Simulation summary

Within RPBE ΔSCF on r2SCAN+rVV10 geometries, a surface Ir atom (bonded to 9 Ir, and to Si of the adsorbate; 0.1 Å above the adsorbate-free surface's top heavy atom) beside reacted SiMe2Cl2 (split into C2H6ClSi (on Ir) and Cl (on Ir)) on clean Ir(111) (θ = 0.98 nm⁻²) (remark: its lab check passed, but had no case like this; other products may be lower) is found to have an Ir 4f7/2 binding energy (referenced to the Fermi level, calibrated to one measured line) of 60.48 eV and an Ir 4f7/2 CLS relative to the substrate component of -0.33 eV.